Simulation summary

rVV10 run on Ca1 F12 Sb2 (C2, monoclinic), 2D form, N = 2 layers finished: conduction band minimum below the vacuum level = 6.43 eV
HSE run on Sc2MnNiO6 (P21/c), (010) surface, 10.7 Å film (remark: not the ground state) finished: conduction band minimum below the vacuum level = 4.17 eV
TASK run on (110) As1 La2 Sb1 surface (P4/mmm, tetragonal), 18.9 Å slab finished: conduction band minimum below the vacuum level = 3.28 eV
mTASK run on I1 Si2 Te2 (P-1, triclinic), 2D form, 1L finished: conduction band minimum below the vacuum level = 2.57 eV
LDA run on (010) As1 Ga3 P2 surface (Cc, monoclinic), 5.8 Å slab finished: conduction band minimum below the vacuum level = 5.14 eV
r²SCAN run on (001) Cd2 Cu1 O8 P2 surface (P-1, triclinic), 6.5 Å slab finished: conduction band minimum below the vacuum level = 5.11 eV
HSE06@PBE run on S3 Sb2, 2D form finished: conduction band minimum below the vacuum level = 3.91 eV
GGA-PBEsol run on (11-20) Br2 Ca1 Hg1 surface (R-3m, rhombohedral), 18.7 Å slab (remark: doubtful: the cells may differ in a second way, such as a distortion that only some of them made, so their differences needn't come from the stated change) finished: conduction band minimum below the vacuum level = 2.70 eV
GGA-PBEsol run on (101) Ge1 Te4 Zn2 surface (I-42m, tetragonal), 10.6 Å slab finished: conduction band minimum below the vacuum level = 4.31 eV
GGA-PBEsol run on KAsF6 (C2/m), (001) surface, 12.6 Å film finished: conduction band minimum below the vacuum level = 4.16 eV
HSE run on (11-20) Na2 O6 Te1 Ti1 surface (R-3, rhombohedral), 5.4 Å slab finished: conduction band minimum below the vacuum level = 2.91 eV
r²SCAN run on Ca2AgAuAs2 (P-6m2), (11-20) surface, 8.8 Å film finished: conduction band minimum below the vacuum level = 3.44 eV
vdW-DF-C09 run on BaAgInP2 (C2/m), (110) surface, 8.1 Å film finished: conduction band minimum below the vacuum level = 2.37 eV
HSE run on (100) F6 Sb1 Tl1 surface (C2/m, monoclinic), 3.8 Å slab finished: conduction band minimum below the vacuum level = 3.48 eV
r²SCAN run on (11-20) Al3 Ga1 P1 Sb3 surface (R3m, rhombohedral), 8.5 Å slab finished: conduction band minimum below the vacuum level = 4.06 eV
r²SCAN+SOC run on (001) Cs2 H2 Pd1 surface (Pnnm, orthorhombic), 16.3 Å slab finished: conduction band minimum below the vacuum level = 0.94 eV
HSE06@PBE run on Al1 Ga1 In2 S3 Se1, 2D form (remark: doubtful) finished: conduction band minimum below the vacuum level = 3.90 eV
HISS run on Hf4 S4 Se6 Zr1 (Cm, monoclinic), 2D form, 1L finished: conduction band minimum below the vacuum level = 4.93 eV
GGA-PBEsol run on Mg2HgZn2Se5 (I-4m2), (100) surface, 6.2 Å film finished: conduction band minimum below the vacuum level = 3.98 eV
PBEsol+D3 run on Al1 Ga1 S1 Se1 (P3m1, trigonal), 2D form, N = 4 layers (remark: doubtful) finished: conduction band minimum below the vacuum level = 3.60 eV
HSEsol run on InAl4PSb4 (I-4), (100) surface, 14.4 Å film finished: conduction band minimum below the vacuum level = 4.41 eV
HSE12s run on (11-20) PbSb2O6-type MnSb2O6 surface, 10.4 Å slab finished: conduction band minimum below the vacuum level = 5.59 eV
HISS+SOC run on Cs2AgAuCl6 (I4/mmm), (100) surface, 10.8 Å film finished: conduction band minimum below the vacuum level = 4.73 eV
r²SCAN run on CsTiO6I (P312), (11-20) surface, 10.4 Å film finished: conduction band minimum below the vacuum level = 5.17 eV
r²SCAN run on (001) Cs1 Ga1 Hg2 Se4 surface (I222, orthorhombic), 4.6 Å slab finished: conduction band minimum below the vacuum level = 3.09 eV
vdW-DF2 run on (010) O2 Sn1 Zn1 surface (Pm, monoclinic), 15.3 Å slab finished: conduction band minimum below the vacuum level = 3.60 eV
HSE run on (010) Cd1 Hg2 S3 surface (Imm2, orthorhombic), 12.4 Å slab finished: conduction band minimum below the vacuum level = 4.78 eV
GGA-PBEsol run on Ca1 I1 Te1 Tl1, 2D form (remark: doubtful) finished: conduction band minimum below the vacuum level = 3.54 eV
HSE run on (001) Am1 I2 surface (P21/c, monoclinic), 15.2 Å slab finished: conduction band minimum below the vacuum level = 2.32 eV
MS1 run on (110) Ca1 Se4 Y2 surface (Imma, orthorhombic), 8.7 Å slab finished: conduction band minimum below the vacuum level = 3.18 eV
HISS run on Pt3 S2 Se6 V1, 2D form finished: conduction band minimum below the vacuum level = 4.85 eV
r²SCAN+rVV10 run on YHBrI (P-3m1), sheet, 3 layers (remark: doubtful) finished: conduction band minimum below the vacuum level = 2.70 eV